| Crystal | Symmetry | System | Method | Result |
|---|---|---|---|---|
| TaPd9Zn2 | P4/mmm | - | r2SCAN | cell parameter a 3.898 Å; unit cell dimension c 11.68 Å |
| HfTaGaC | P-3m1 | - | r2SCAN | cell parameter a 3.194 Å; unit cell dimension c 13.71 Å; density ρ 12.10 g/cc; mean nearest-neighbour distance 2.371 Å; separation of the closest pair of atoms 2.194 Å |
| Sr<sub>2</sub>HgP<sub>2</sub> | Cmc2<sub>1</sub> | - | r2SCAN | cell parameter a 4.341 Å; b-axis lattice constant 16.60 Å; unit cell dimension c 7.496 Å |
| rubidium indium molybdate | P-3m1 | point defect N<sub>O</sub> (1-fold site), 1 in 24 | r2SCAN | cell parameter a 5.862 Å; unit cell dimension c 7.597 Å; average distance from the dopant site to its nearest neighbor 1.791 Å; lattice volume change on a per-atom basis 0.254 % |
| GaAl<sub>3</sub>As<sub>4</sub> | I-42m | point defect Sn<sub>Al</sub> (site 1 of 2), 1 in 15 | r2SCAN | cell parameter a 5.695 Å; unit cell dimension c 11.40 Å; avg. dopant–NN distance (4 neighbors) 2.611 Å; lattice volume change on a per-atom basis 1.193 % |
| Zr<sub>7</sub>TaC<sub>4</sub>N<sub>4</sub> | Pm | point defect Hf<sub>Zr</sub> (site 5 of 7), 14.3% Hf | r2SCAN | cell parameter a 7.785 Å; b-axis lattice constant 3.208 Å; unit cell dimension c 7.853 Å; avg. dopant–NN distance (6 neighbors) 2.281 Å; lattice volume change on a per-atom basis -0.471 % |
| Zr<sub>2</sub>Sn<sub>3</sub>S<sub>5</sub>Se<sub>5</sub> | P3m1 | point defect As<sub>Se</sub> (site 5 of 5), 1 in 15 | r2SCAN+D3(BJ) | cell parameter a 3.743 Å; unit cell dimension c 29.95 Å; avg. dopant–NN distance (3 neighbors) 2.686 Å; lattice volume change on a per-atom basis -1.006 % |
| CoAsO<sub>4</sub> | Pnc2 | point defect Zn<sub>Co</sub>, 1 in 4 | r2SCAN | cell parameter a 4.776 Å; b-axis lattice constant 4.279 Å; unit cell dimension c 5.286 Å; avg. dopant–NN distance (6 neighbors) 2.008 Å; lattice volume change on a per-atom basis 2.510 % |
| PuCl3 | - | S substituting for Cl (2-fold site) in a sheet, 1 in 24 | PBEsol | cell parameter a 3.836 Å; b-axis lattice constant 8.440 Å; height difference Δz between the highest and lowest atoms 4.091 Å; avg. dopant–NN distance (2 neighbors) 2.529 Å; relative change in area per atom -0.316 % |
| Hf2Ti3N4 | P-3m1 | O substituting for N (site 2 of 2), 1 in 16 | r2SCAN | cell parameter a 3.099 Å; unit cell dimension c 12.43 Å; avg. dopant–NN distance (6 neighbors) 2.281 Å; lattice volume change on a per-atom basis 0.211 % |
| roquesite (copper indium sulfide) | - | point defect B<sub>In</sub>, 1 in 8 | r2SCAN | cell parameter a 5.448 Å; unit cell dimension c 10.91 Å; avg. dopant–NN distance (4 neighbors) 1.991 Å; lattice volume change on a per-atom basis -4.585 % |
| VWTa2S8 | Imm2 | - | r2SCAN+D3(BJ) | cell parameter a 3.247 Å; b-axis lattice constant 24.36 Å; unit cell dimension c 5.639 Å |